Simulation summary

Compound  Space group  Method  V/N [Å³/atom]
rhombohedral C4 K1 N3  R32, No. 155  HSE06+D3  18.6
HgSnS3  C2221  r2SCAN+rVV10  26.3
orthorhombic C4 N1 Nb1 Ti4  Imm2, No. 44  r2SCAN  10.2
monoclinic B2 C2 Nb2 O11  Cm, No. 8  r2SCAN+rVV10  17.3